DFT results

At the r2SCAN level, LuMoN3 (space group Cmcm) shows a lowest zone-centre optic mode frequency (negative when imaginary) of 88.14 cm⁻¹, a direction-averaged lattice contribution to the thermal conductivity at room temperature of 12.80 W/m-K and a directionally averaged lattice thermal conductivity at room temperature without isotope scattering of 12.94 W/m-K. According to Stillinger-Weber (force field), tetragonal ZnCd₃S₄ (space group I4̄2m, No. 121) has a lowest zone-centre optic mode frequency (negative when imaginary) of 132.8 cm⁻¹. According to PET-OMat-S (machine-learned potential), LaYCo (space group Immm) (at 2 GPa) has a lowest zone-centre optic mode frequency (negative when imaginary) of 32.23 cm⁻¹. According to PET-OMat-S (machine-learned potential), orthorhombic CuV₃ (space group Cmmm, No. 65) (external pressure of 5 GPa) has a lowest zone-centre optic mode frequency (negative when imaginary) of 93.10 cm⁻¹.